Formula & Symmetry & Case & Theory & Remark & Result \\
\hline
(010)-oriented ordered Mg$_{0.25}$Zn$_{0.75}$O surface & Amm2, orthorhombic & 7.9 Å slab & SevenNet-0 (machine-learned potential) & - & surface energy 2.42 J/m² \\
Cd$_6$SSe$_2$Te$_3$ & Cm, monoclinic & - & r²SCAN & - & hole mass (harmonic mean over directions) 0.266 m_e; energy of mixing from Cd3S2Se and Cd3Te2Se in the Cm structure 6.865 meV/atom \\
Ag$_2$O & P4$_2$/nnm, tetragonal & neutral oxygen self-interstitial (O$_{\mathrm{i}}$), in-plane strain: +1.5% biaxial, plane: (001), cell size: 24 atoms, μ_Ag at the Ag-rich limit & r2SCAN+D4 & doubtful: it includes the strain energy of another functional's geometry & formation energy 1.27 eV \\
(100)-oriented Ag$_3$Al surface & Pmmn, orthorhombic & 9.2 Å slab & r²SCAN & - & work function 4.64 eV \\